1. rhombohedral Ti$_3$ON (R3c): phonons alone in r²SCAN, at 300 K electronic mean free path ℓ at T = 300 K calculated with r²SCAN 2.3 nm
2. Sc3Ni2Si3 (Cmcm): phonons alone in r²SCAN, at 300 K electronic mean free path ℓ at T = 300 K calculated with r²SCAN 7.2 nm
3. HfVSi (P4/nmm): phonons alone in r²SCAN, at 300 K electronic mean free path ℓ at T = 300 K calculated with r²SCAN 11.3 nm
4. Sc4SiTe3 (P2/c): phonons alone in r²SCAN, at 300 K electronic mean free path ℓ at T = 300 K calculated with r²SCAN 7.5 nm